When H* on Si-terminated PtSi(011) (b < a < c) pre-covered with 7.6 Pt nm⁻² (supercell area of 1.58 nm²) is calculated with rev-vdW-DF2 (remark: the surface itself rearranges; the layer rearranges into a lower form than its reference), the shortest interfacial H–Pt bond, adsorbate H to surface Pt is 1.59 Å.